Ba2ZnGe (Amm2), on the lattice of Ba2SnGe by DFT (r2SCAN) → density of states within about 0.2 eV of the Fermi level 0.749 states/eV per atom, mean Fermi velocity 1.947 10⁵ m/s
TiNiZnIn (F-43m) by BEEF-vdW → density of states within about 0.2 eV of the Fermi level 0.567 states/eV per atom, mean Fermi velocity 3.628 10⁵ m/s
NiPt2CoSi2 (R3m) by WC → density of states within about 0.2 eV of the Fermi level 0.335 states/eV per atom
La3AuGa2 (P4/mmm), -0.75% biaxial strain in the (001) plane by hybrid DFT (HSE06) → density of states within about 0.2 eV of the Fermi level 0.712 states/eV per atom, energy relative to the unstrained cell 0.725 meV/atom, mean in-plane stress, positive in tension -0.162 GPa
Zr4C2SbP (P-6m2) by hybrid DFT (HSE06) → density of states within about 0.2 eV of the Fermi level 0.407 states/eV per atom
EuZn3In (I4mm) by DFT (PBEsol) → density of states within about 0.2 eV of the Fermi level 1.346 states/eV per atom, spin polarisation near the Fermi level 65.44 %, shear modulus (Hill average) 19.19 GPa, Young's modulus (Hill average) 52.11 GPa, elastic constant C11 85.91 GPa, elastic constant C12 40.46 GPa
AuTaTi2 (Ama2) by DFT (PBEsol) (remark: doubtful: the average over energy may be far from the value at the Fermi level itself, and can even change the other way) → density of states within about 0.2 eV of the Fermi level 0.684 states/eV per atom
VW3CN (Imm2) by DFT (PBEsol) → density of states within about 0.2 eV of the Fermi level 0.407 states/eV per atom, shear modulus (Hill average) 184.4 GPa, Young's modulus (Hill average) 465.1 GPa, Poisson's ratio (Hill average) 0.261, longitudinal speed of sound in a polycrystal 6.170 km/s, transverse speed of sound in a polycrystal 3.508 km/s
Al2Hf4CB (P-3m1) by DFT (LDA) → density of states within about 0.2 eV of the Fermi level 0.484 states/eV per atom
Ga5IrLa (P4/mmm) by DFT (LDA) → density of states within about 0.2 eV of the Fermi level 0.310 states/eV per atom
CuPtSc (I4mm) by HISS → density of states within about 0.2 eV of the Fermi level 0.399 states/eV per atom, mean Fermi velocity 5.800 10⁵ m/s
W3Al2Ta (P4/mmm) by DFT (r2SCAN) → density of states within about 0.2 eV of the Fermi level 0.676 states/eV per atom
YIn2Si2 (I4/mmm) by MS1 → density of states within about 0.2 eV of the Fermi level 0.519 states/eV per atom
Cu2CaO3 (Cmmm) by DFT (PBEsol) → density of states within about 0.2 eV of the Fermi level 0.330 states/eV per atom, shear modulus (Hill average) 48.80 GPa, Young's modulus (Hill average) 128.7 GPa, Poisson's ratio (Hill average) 0.318, longitudinal speed of sound in a polycrystal 5.998 km/s, transverse speed of sound in a polycrystal 3.097 km/s
Cu4RbS3 (P4/mmm) by DFT (LDA) → density of states within about 0.2 eV of the Fermi level 0.450 states/eV per atom
GaMnGe (P4/nmm), -2.4% uniaxial strain along [100], other dimensions held by DFT (r2SCAN) → density of states within about 0.2 eV of the Fermi level 0.495 states/eV per atom, spin polarisation near the Fermi level -12.40 %, largest spin moment on one atom 3.171 μB, uniaxial stress, positive in tension -2.227 GPa [lab value: unstrained GaMnGe (Cu2Sb type, P4/nmm): ordered moment 1.66 μB (for Mn, M(I) site)]